DFT results

Within rev-vdW-DF2, GaSbTe (Pnma) is found to have an average volume per atom of 31 Å^3/atom.